Computed values

| compound | space group | case | functional | result |
|---|---|---|---|---|
| CaCuSe₄Zn₂ | I-42m | +2.4% uniaxial strain along [110], other dimensions held | r²SCAN | average nearest-neighbor distance ⟨dNN⟩ 2.494 Å; shortest Cu nearest-neighbour distance 2.427 Å; distance from copper to the furthest atom in its first coordination sphere 2.438 Å |
| Se₆Sn₂W | P-6m2 | on the lattice of WMo2Se6 | r2SCAN+rVV10 | average nearest-neighbor distance ⟨dNN⟩ 2.488 Å; ⟨d⟩ from the Sn site to its 6 NNs 2.966 Å |
| In₃O₆Sc | R-3 | +3.6% shear strain between [11-20] and [0001] | r²SCAN | average nearest-neighbor distance ⟨dNN⟩ 2.110 Å; shortest In nearest-neighbour distance 2.121 Å; distance from indium to the furthest atom in its first coordination sphere 2.287 Å |
| Pb4GeSe3Te2 | R-3m | on the lattice of Pb4SnSe3Te2 | HSE06 | average nearest-neighbor distance ⟨dNN⟩ 3.099 Å; ⟨d⟩ from the Ge site to its 6 NNs 2.959 Å |
| ZrSn2Se6 | P-31c | on the lattice of ZrSn2S6 | r2SCAN+D3(BJ) | average nearest-neighbor distance ⟨dNN⟩ 2.665 Å; ⟨d⟩ from the Se site to its 3 NNs 2.668 Å |
| Al₆NiPtTi₄ | Imm2 | +1% biaxial strain in the (001) plane, other dimensions held | r²SCAN | average nearest-neighbor distance ⟨dNN⟩ 2.732 Å; shortest Ti nearest-neighbour distance 2.700 Å; distance from titanium to the furthest atom in its first coordination sphere 2.958 Å |
| GaLuOSc₆ | F-43m | on the lattice of Y6LuGaO | r²SCAN | average nearest-neighbor distance ⟨dNN⟩ 2.568 Å; mean distance between the Sc site and its first-shell neighbors 2.310 Å |
| Cd6MgZnS6Se2 | Fmm2 | +3.6% biaxial strain in the (010) plane, other dimensions held | r²SCAN | average nearest-neighbor distance ⟨dNN⟩ 2.553 Å; shortest Zn nearest-neighbour distance 2.412 Å; distance from zinc to the furthest atom in its first coordination sphere 2.444 Å |
| In₃Pd₂PtZr₃ | P-62m | on the lattice of Ti3Pd2PtIn3 | r²SCAN | average nearest-neighbor distance ⟨dNN⟩ 2.759 Å; ⟨d⟩ from the Zr site to its 13 NNs 2.983 Å |
| AsOS₂Y₃ | C2/m | on the lattice of La3AsOS2 | r²SCAN | average nearest-neighbor distance ⟨dNN⟩ 2.597 Å; mean distance between the Y site and its first-shell neighbors 2.818 Å |
| 1T-NbSe2 | P-3m1 | +2.4% uniaxial strain along [1-100], other dimensions held | r2SCAN+D3(BJ) | average nearest-neighbor distance ⟨dNN⟩ 2.603 Å; shortest Nb nearest-neighbour distance 2.603 Å; distance from niobium to the furthest atom in its first coordination sphere 2.614 Å |
| Al₃BSb₇Sc₃ | R3m | on the lattice of BGa3Al3Sb7 | r²SCAN | average nearest-neighbor distance ⟨dNN⟩ 2.568 Å; ⟨d⟩ from the Sc site to its 4 NNs 2.720 Å |
| CeCoAs2 | P4/nmm | on the lattice of CePdAs2 | PBEsol | average nearest-neighbor distance ⟨dNN⟩ 2.647 Å; ⟨d⟩ from the Co site to its 8 NNs 2.585 Å |
| MgO₄Sr | C2 | +1.5% biaxial strain in the (100) plane, other dimensions held | HSE06 | average nearest-neighbor distance ⟨dNN⟩ 1.755 Å; shortest O nearest-neighbour distance 1.479 Å; distance from oxygen to the furthest atom in its first coordination sphere 1.479 Å |
| S₂Se₂TaV | R3m | on the lattice of TaMoS2Se2 | rev-vdW-DF2 | average nearest-neighbor distance ⟨dNN⟩ 2.460 Å; ⟨d⟩ from the V site to its 6 NNs 2.443 Å |
| CuInSe2 | R-3m | +3% biaxial strain in the (0001) plane, other dimensions held | r²SCAN | average nearest-neighbor distance ⟨dNN⟩ 2.751 Å; shortest In nearest-neighbour distance 2.846 Å; distance from indium to the furthest atom in its first coordination sphere 2.846 Å |
| Ba₂IrLaO₆ | C2/m | +1% biaxial strain in the (001) plane, other dimensions held | r²SCAN | average nearest-neighbor distance ⟨dNN⟩ 2.186 Å; shortest O nearest-neighbour distance 1.980 Å; distance from oxygen to the furthest atom in its first coordination sphere 1.985 Å |
| OSSr | Imm2 | on the lattice of CaSO | HSE06 | average nearest-neighbor distance ⟨dNN⟩ 1.869 Å; ⟨d⟩ from the Sr site to its 2 NNs 2.326 Å |
| Ga₂N₃P₃Sb₄ | P3m1 | on the lattice of Ga2Al4N3P3 | r²SCAN | average nearest-neighbor distance ⟨dNN⟩ 2.142 Å; mean distance between the Sb site and its first-shell neighbors 2.267 Å |
| Ti2GeSiO8 | I-4 | on the lattice of Hf2GeSiO8 | r²SCAN | average nearest-neighbor distance ⟨dNN⟩ 1.795 Å; ⟨d⟩ from the Ti site to its 8 NNs 2.169 Å |
| CrNb₆ | C2/m | +3% biaxial strain in the (010) plane, other dimensions held | r²SCAN | average nearest-neighbor distance ⟨dNN⟩ 2.773 Å; shortest Nb nearest-neighbour distance 2.731 Å; distance from niobium to the furthest atom in its first coordination sphere 3.506 Å |
| Mg4SnSe5 | R-3m | +1.12% shear strain between [0001] and [11-20] | r²SCAN | average nearest-neighbor distance ⟨dNN⟩ 2.759 Å; shortest Sn nearest-neighbour distance 2.973 Å; distance from tin to the furthest atom in its first coordination sphere 2.996 Å |
| 21R-SiC | R3m | +2.25% shear strain between [1-100] and [11-20] | r²SCAN | average nearest-neighbor distance ⟨dNN⟩ 1.877 Å; shortest Si nearest-neighbour distance 1.876 Å; distance from silicon to the furthest atom in its first coordination sphere 1.895 Å |
| TaVCo2 | P21/m | on the lattice of TaNbCo2 | r²SCAN | average nearest-neighbor distance ⟨dNN⟩ 2.480 Å; ⟨d⟩ from the V site to its 7 NNs 2.507 Å |